DFT results

Crystal; Case; Method; Mass density [g/cm^3]; Effective frequency of the polar lattice vibrations [1/cm]
O-deficient, Mg-doped monoclinic ZrO2 (P21/c), 6.25% of cation sites holding Mg and 3.12% of O sites empty for charge neutrality; 0% biaxial strain relative to the polar phase's (001) plane, lowest-energy orientation for this phase, one Zr30Mg2O62 SQS cell; r2SCAN+rVV10; 5.636; 351